Calculated properties

Al₂BeN₄Si (I4̄), temperature: 300, grain: 20 by DFT-r2SCAN => lattice thermal conductivity in its best direction at 300 K by the Boltzmann equation in r2SCAN 135.24 W/(m K), mean lattice thermal conductivity with one isotope of each element at 300 K by the Boltzmann equation in r2SCAN 132.61 W/(m K), share of the heat-carrying phonons' scattering that is by four-phonon collisions at 300 K by the Boltzmann equation in r2SCAN 2.0 %, free path beyond which half of the heat is carried at 300 K by the Boltzmann equation in r2SCAN 177.3 nm, lattice thermal conductivity along a at 300 K by the Boltzmann equation in r2SCAN 135.24 W/(m K), lattice thermal conductivity along b at 300 K by the Boltzmann equation in r2SCAN 135.24 W/(m K)
Al₄MgTe₇ (P1), (100) facet by DFT-r2SCAN (remark: may be polar) => surface energy 0.4 J/m2
CsNiO2 (C2/m), temperature: 300 by DFT-HSE06 => share of the heat-carrying phonons' scattering that is by four-phonon collisions at 300 K by the Boltzmann equation in HSE06 23.1 %, free path beyond which half of the heat is carried at 300 K by the Boltzmann equation in HSE06 5.8 nm
KNbS₂ (P6₃/mmc) by r2SCAN+rVV10 => hole mass in the heaviest direction 0.67 mₑ, holes' distance to the next band at their edge 0.78 eV, holes' least distance to the next band, among the states near their edge 0.55 eV, distance from the holes' edge to the other spin's 0.00 eV
aluminum monoxycarbide (I4̄2d), (102) facet by r2SCAN+rVV10 => surface energy 2.4 J/m2
phosphorus oxynitride (Cc), temperature: 300 by DFT-r2SCAN => lattice thermal conductivity along c at 300 K by the Boltzmann equation in r2SCAN 54.72 W/(m K)
BaCu2O4 (Cmmm), temperature: 300 by DFT-HSE06 => lattice thermal conductivity in its best direction at 300 K by the Boltzmann equation in HSE06 31.46 W/(m K), mean lattice thermal conductivity with one isotope of each element at 300 K by the Boltzmann equation in HSE06 13.64 W/(m K), share of the heat-carrying phonons' scattering that is by four-phonon collisions at 300 K by the Boltzmann equation in HSE06 9.6 %, free path beyond which half of the heat is carried at 300 K by the Boltzmann equation in HSE06 14.8 nm, lattice thermal conductivity along a at 300 K by the Boltzmann equation in HSE06 31.46 W/(m K), lattice thermal conductivity along b at 300 K by the Boltzmann equation in HSE06 3.76 W/(m K)
F₆InTa (Fm3̄m) by r2SCAN+rVV10 => magnetic moment 0.0 μB/atom